r2SCAN+rVV10 with HSE06 band edges predicts that Zr5Te4(110) on NaMgF3(101) (remark: this method failed a lab check: a barrier's change between two metals on one substrate) has an Ec − EF at the interface of 2.35 eV and an EF − Ev at the interface of 7.25 eV.

r2SCAN+rVV10 with HSE06 band edges predicts that Pb(111) on YVO4(100) (remark: this method failed a lab check: a barrier's change between two metals on one substrate) has an Ec − EF at the interface of 0.364 eV and an EF − Ev at the interface of 4.09 eV.

r2SCAN+rVV10 with HSE06 band edges predicts that CoSi2(111) on hexagonal BN(0001) (remark: this method failed a lab check: a barrier's change between two metals on one substrate) has an Ec − EF at the interface of 3.67 eV and an EF − Ev at the interface of 1.85 eV.

r2SCAN with HSE06 band edges gives Au/Ga2AsP(001) (remark: this method failed a lab check: a barrier's change between two contacts on one III–V crystal; this method failed a lab check: a barrier's change between two nitrides or other such compounds on Si or Ge) an Ec − EF at the interface of 1.20 eV and an EF − Ev at the interface of 0.612 eV.

r2SCAN+rVV10 with HSE06 band edges gives tetragonal zirconia-structured HfO2(001) covered by Ir(001) an Ec − EF at the interface of 2.55 eV.

r2SCAN+rVV10 with HSE06 band edges predicts that ZrTe5(021) on SrGa4O7(001) (remark: this method failed a lab check: a barrier's change between two metals on one substrate) has an Ec − EF at the interface of 0.918 eV and an EF − Ev at the interface of 3.46 eV.

r2SCAN+rVV10 with HSE06 band edges predicts that Ag(110) on InVO4(001), lattice match 2 (remark: this method failed a lab check: a barrier's change between two metals on one substrate) has an Ec − EF at the interface of 2.25 eV and an EF − Ev at the interface of 2.39 eV.

r2SCAN+rVV10 with HSE06 band edges gives TiRe(100) on LuNbO4(110) (remark: this method failed a lab check: a barrier's change between two metals on one substrate) an Ec − EF at the interface of 1.29 eV and an EF − Ev at the interface of 3.92 eV.

r2SCAN+rVV10 with HSE06 band edges predicts that HoTl(111) on Te4O9(0001) (remark: this method failed a lab check: a barrier's change between two metals on one substrate; 4f levels left out) has an Ec − EF at the interface of 0.218 eV and an EF − Ev at the interface of 3.40 eV.

r2SCAN+rVV10 with HSE06 band edges predicts that P63/mmc Pr(0001) on I41/a SrWO4(101) (remark: this method failed a lab check: a barrier's change between two metals on one substrate; 4f levels left out) has an Ec − EF at the interface of 0.715 eV and an EF − Ev at the interface of 5.23 eV.

r2SCAN+rVV10 with HSE06 band edges predicts that body-centered cubic W(110) on AlSb(110) (remark: this method failed a lab check: a barrier's change between two metals on one substrate) has an Ec − EF at the interface of 0.596 eV and an EF − Ev at the interface of 0.959 eV.

r2SCAN+rVV10 with HSE06 band edges gives Al-terminated LiAlO2(101) covered by Sb(0001) an Ec − EF at the interface of 3.00 eV.

r2SCAN+rVV10 with HSE06 band edges gives the Pt(111)–monolayer WSi2N4 interface (remark: this method failed a lab check: a barrier's change between two contacts, against spectra) an Ec − EF at the interface of 2.01 eV and an EF − Ev at the interface of 0.681 eV.

r2SCAN with HSE06 band edges gives Au/GaAs(110) (remark: this method failed a lab check: a barrier's change between two contacts on one III–V crystal; this method failed a lab check: a barrier's change between two nitrides or other such compounds on Si or Ge) an Ec − EF at the interface of 0.820 eV and an EF − Ev at the interface of 0.405 eV. Experiment gives Au on GaAs a Schottky barrier for electrons of 0.92 eV (film, 1e+16 carriers per cm³, MOCVD-grown GaAs, metal deposited in UHV, I-V) and a Schottky barrier for holes of 0.42 eV (300 K, typical value, clean interface, zero field).

r2SCAN+rVV10 with HSE06 band edges predicts that Nb4O5(100) on ZnSe(110) (remark: this method failed a lab check: a barrier's change between two metals on one substrate) has an Ec − EF at the interface of 0.580 eV and an EF − Ev at the interface of 1.76 eV.

r2SCAN+rVV10 with HSE06 band edges gives YF3(001) covered by W(110) an Ec − EF at the interface of 3.68 eV.

r2SCAN+rVV10 with HSE06 band edges gives Pbcn Mo2C(010) on Cmc21 Si2N2O(110) (remark: this method failed a lab check: a barrier's change between two metals on one substrate) an Ec − EF at the interface of 3.23 eV and an EF − Ev at the interface of 3.43 eV.

r2SCAN+rVV10 with HSE06 band edges gives Fm-3m Ag(111) on C2221 BaNb2O6(010) (remark: this method failed a lab check: a barrier's change between two metals on one substrate) an Ec − EF at the interface of 0.424 eV and an EF − Ev at the interface of 3.92 eV.

r2SCAN with HSE06 band edges gives Yb/InP(110) (remark: this method failed a lab check: a barrier's change between two contacts on one III–V crystal; this method failed a lab check: a barrier's change between two nitrides or other such compounds on Si or Ge) an Ec − EF at the interface of 0.0508 eV and an EF − Ev at the interface of 1.29 eV.

r2SCAN+rVV10 with HSE06 band edges predicts that Fm-3m LaBi(100) on C2/m HgCdO2(100) (remark: this method failed a lab check: a barrier's change between two metals on one substrate) has an Ec − EF at the interface of 0.212 eV and an EF − Ev at the interface of 1.64 eV.

r2SCAN+rVV10 with HSE06 band edges gives NbSi2(10-10) on AgCuS(010) (remark: this method failed a lab check: a barrier's change between two metals on one substrate) an Ec − EF at the interface of 0.667 eV and an EF − Ev at the interface of 0.462 eV.

r2SCAN+rVV10 with HSE06 band edges gives ZrPtGe(001) on YNbO4(22-1) (remark: this method failed a lab check: a barrier's change between two metals on one substrate) an Ec − EF at the interface of 0.773 eV and an EF − Ev at the interface of 4.41 eV.

r2SCAN+rVV10 with HSE06 band edges gives HfIr3(111) on KLaTe2(0001) (remark: this method failed a lab check: a barrier's change between two metals on one substrate) an Ec − EF at the interface of 1.99 eV and an EF − Ev at the interface of -0.0335 eV.

r2SCAN+rVV10 with HSE06 band edges predicts that P63/mmc Cd(10-11) on Fm-3m CdO(100) (remark: this method failed a lab check: a barrier's change between two metals on one substrate) has an Ec − EF at the interface of -1.04 eV and an EF − Ev at the interface of 1.92 eV.

r2SCAN+rVV10 with HSE06 band edges gives β-gallia-structured Al2O3(100) covered by Bi(0001) an Ec − EF at the interface of 2.50 eV.

r2SCAN+rVV10 with HSE06 band edges gives the NiAl(110)–monolayer HfSe2 interface (remark: this method failed a lab check: a barrier's change between two contacts, against spectra) an Ec − EF at the interface of 0.304 eV and an EF − Ev at the interface of 0.832 eV.

r2SCAN+rVV10 with HSE06 band edges predicts that TiN(100) on Li3NbO4(100) (remark: this method failed a lab check: a barrier's change between two metals on one substrate) has an Ec − EF at the interface of 0.744 eV and an EF − Ev at the interface of 4.74 eV.

r2SCAN+rVV10 with HSE06 band edges predicts that Co2FeGa(110) on tetragonal BaTiO3(110) (remark: this method failed a lab check: a barrier's change between two metals on one substrate) has an Ec − EF at the interface of 0.0921 eV and an EF − Ev at the interface of 3.19 eV.

r2SCAN+rVV10 with HSE06 band edges predicts that Fm-3m Cu(110) on P-43m Cu3TaS4(110), fit 3 (remark: this method failed a lab check: a barrier's change between two metals on one substrate) has an Ec − EF at the interface of 1.25 eV and an EF − Ev at the interface of 1.59 eV.

r2SCAN+rVV10 with HSE06 band edges predicts that Al(111) on FeSi2(110) (remark: this method failed a lab check: a barrier's change between two metals on one substrate) has an Ec − EF at the interface of 0.965 eV and an EF − Ev at the interface of 0.658 eV.

r2SCAN+rVV10 with HSE06 band edges gives Ag(111) on TlCl(110) (remark: this method failed a lab check: a barrier's change between two metals on one substrate) an Ec − EF at the interface of 0.198 eV and an EF − Ev at the interface of 2.07 eV.

r2SCAN with HSE06 band edges gives Lu/GaP(110) (remark: this method failed a lab check: a barrier's change between two contacts on one III–V crystal; this method failed a lab check: a barrier's change between two nitrides or other such compounds on Si or Ge) an Ec − EF at the interface of 1.06 eV and an EF − Ev at the interface of 1.17 eV.